(010) SrCa4O5 surface (C2/m, no. 12), 5.1 Å film; r2SCAN+D3(BJ)-ATM; ionisation energy 3.29 eV
Ca4Al6O13 (I-43m), Ag substituting for Ca, 1 in 8; r²SCAN; total spin magnetic moment of the cell 0.999 Bohr magnetons; highest spin magnetic moment among all atomic sites 0.387 Bohr magnetons
(100) Pb4CdTe5 surface (C2/m, no. 12), 3.9 Å film; r²SCAN; electron affinity χ 4.31 eV
Sr2CuGa (R3m), (11-20) surface, 6.5 Å film; HISS (remark: doubtful: it includes the strain energy of another functional's geometry); surface energy γ 0.62 J m-2
InAlPo2 (I4/mcm, no. 140); HSE06; formation energy -0.31 eV per atom
HgZn3SeTe3 (Amm2, no. 38), Ga on the Zn site (Ga_Zn) (next to 1 Se and 3 Te), 1 in 12; r²SCAN; unit cell dimension a 4.330 Å; unit-cell edge length b 8.722 Å; length of lattice vector c 12.29 Å; mean dopant-site bond length (CN = 4) 2.692 Å; lattice volume change on a per-atom basis 0.980 %
Nb2WCo9 (P4/mmm, no. 123), Mo on the Nb site (Mo_Nb), 1 in 8; PBEsol; DOS near E_F (about ±0.4 eV) 0.934 states/eV per atom
Ba2Ca2Sn2As3P (Cm, no. 8); HLE16; calculated bandgap 1.11 eV